Simulation summary

At the r2SCAN+rVV10 level, one Zr atom on free-standing pristine monolayer InSe (at its deepest site) (remark: a lower state that displaces an atom of the sheet isn't counted) shows an absolute out-of-plane displacement from the sheet mid-plane of 0.63 Å, an atoms-in-molecules (AIM) charge on Zr of 1.52 e, a Zr magnetic moment (Hirshfeld) of 0.00 Bohr magnetons, a net magnetic moment (spin) of 0.0 Bohr magnetons, a d$_{min}$(Zr–Se) of 2.83 Å and a d$_{min}$(Zr–In) of 2.83 Å.